With r²SCAN, we obtain for a (111)-oriented Li9Zn7N8 surface (space group F-43m) a γ_surf of 0.8 J m⁻².

Calculations on a (001)-oriented BaAg2GeS4 surface (space group I-42m) with r2SCAN+rVV10 (remark: may be polar) yield a γ_surf of 0.9 J m⁻².

Calculations on a (311)-oriented TcIn26P26Se surface (space group F-43m) with r2SCAN+rVV10 yield a γ_surf of 1.0 J m⁻².

Calculations on a (110)-oriented SrZn11 surface (space group I41/amd) with r²SCAN yield a γ_surf of 1.1 J m⁻².

Calculations on a (01-12)-oriented MnHfO3 surface (space group R3c) with r²SCAN (remark: may be polar) yield a γ_surf of 1.5 J m⁻².

With r2SCAN+rVV10, we obtain for a (001)-oriented Sr2NbO4 surface (space group I4/mmm) a γ_surf of 1.0 J m⁻².

With r²SCAN, we obtain for a (211)-oriented Ga2GeS surface (space group I-42d) a γ_surf of 0.7 J m⁻².

Calculations on a (010)-oriented Zn24Cr7UN32 surface (space group Cm) (without spin polarization) with r²SCAN yield a γ_surf of 2.2 J m⁻².

Calculations on the (011) surface of Rb32AcTi7O31F (space group P1) with r²SCAN (remark: perhaps lowered by a distortion) yield a γ_surf of 0.4 J m⁻².

With r²SCAN, we obtain for a (001)-oriented WPt3 surface (space group C2/m) a γ_surf of 1.4 J m⁻².

With r²SCAN, we obtain for a (100)-oriented TlHf2S4 surface (space group Pnma) a γ_surf of 0.3 J m⁻².

With r²SCAN, we obtain for a (131)-oriented Ni3AuN surface (space group Cmcm) (without spin polarization) a γ_surf of 1.5 J m⁻².

With r2SCAN+rVV10, we obtain for a (100)-oriented Sn2Nb2O7 surface (space group P-1) a γ_surf of 0.4 J m⁻².

Calculations on the (100) surface of Ba3Cu2ScInO5Te2 (space group I4mm) with r²SCAN yield a γ_surf of 0.8 J m⁻².

Calculations on a (0001)-oriented Ca2AuO2Cl surface (space group R-3m) (alternative termination) with r²SCAN (remark: may be polar) yield a γ_surf of 1.8 J m⁻².

With r²SCAN, we obtain for a (101)-oriented Bi2MgS4 surface (space group C2/m) a γ_surf of 0.4 J m⁻².